{"formula": "MgYAgAu", "sg": "I4/mmm, tetragonal", "xc": "MACE-MPA-0 (machine-learned potential)", "V/N [Å³ per atom]": 21}
{"formula": "Gd₂SCl₄", "sg": "C2/c, monoclinic", "case": "(001) surface plane, 6.8 Å film", "xc": "DFT (PBEsol)", "mean NN distance [angstrom]": 2.612, "slab thickness between the outermost nuclei [angstrom]": 6.042, "minimum atomic pair distance r_min [angstrom]": 2.512}
{"formula": "Cs₂Ga₂As₂O", "case": "film with its surfaces parallel to the (110) planes, about 8 Å thick (on the ordered crystal's own axes), with K for the outermost Cs", "xc": "DFT (PBEsol)", "IP [eV]": 3.5}
{"formula": "TiPd₄Al₃", "sg": "R3̄m, rhombohedral", "case": "(112̄0) surface plane, 4.3 Å film", "xc": "r2SCAN+SOC", "remark": "doubtful: it includes the strain energy of another functional's geometry", "E_surf [J/m^2]": 1.5}
{"formula": "YHfN₂", "sg": "R3̄m, rhombohedral", "case": "(112̄0) surface plane, 9.8 Å film", "xc": "SevenNet-0 (machine-learned potential)", "E_surf [J/m^2]": 1.8}
{"formula": "RbLiSnBr₆", "sg": "P312, trigonal", "xc": "SevenNet-l3i5+D3(BJ) (machine-learned potential)", "elastic stiffness c44 [GPa]": 6.03, "frequency of the highest optical mode at Γ in the computed cell [1/cm]": 256.6, "polycrystalline Poisson's ratio ν (Hill average)": 0.373, "polycrystalline P-wave velocity [km/s]": 2.179, "aggregate shear-wave velocity V_S [km/s]": 0.981, "elastic Debye temperature θ_D [K]": 102.1}
{"formula": "YNi5B2", "sg": "Immm", "case": "neutral B vacancy, 32-atom cell, from the pure elements", "xc": "r2SCAN+SOC", "defect formation energy [eV]": 1.9}
{"formula": "Rh₂Pt", "sg": "I4/mmm, tetragonal", "case": "(101) surface plane, 10.5 Å film", "xc": "HSE06 hybrid DFT", "calculated VBM–CBM gap [eV]": 0.0}